Q: What does r2SCAN meta-GGA give for Cu2SO3 [P21/c]?
A: The formation energy is -0.8 eV per atom.

Q: What does rVV10 give for S$_{3}$Sn$_{2}$Te$_{5}$Ti$_{2}$ [P3m1]?
A: The formation energy is -0.4 eV per atom.

Q: What does DFT-LDA give for Rb2GeBr2I2 [I4/mmm]?
A: The formation energy is -1.4 eV per atom.

Q: What does optB86b-vdW give for Au$_{8}$Mg$_{3}$ [C2/m] (remark: doubtful: it includes the strain energy of another functional's geometry)?
A: The formation energy is -0.4 eV per atom.

Task: estimate the HSE06 hybrid DFT result for GeHfO$_{6}$Zn$_{2}$ [R3] (remark: doubtful: it includes the strain energy of another functional's geometry).
Answer: formation energy -2.2 eV per atom

Q: What does HSE06 hybrid DFT give for BiCsInNa [R3m] (remark: doubtful: it includes the strain energy of another functional's geometry)?
A: The formation energy is -0.3 eV per atom.

Task: estimate the r2SCAN meta-GGA result for Te$_{2}$Tl [C2/m].
Answer: formation energy -0.1 eV per atom

Q: What does RPA@r2SCAN give for CdF$_{4}$H$_{2}$ [C2/m] (remark: doubtful: it includes the strain energy of another functional's geometry)?
A: The formation energy is -1.9 eV per atom.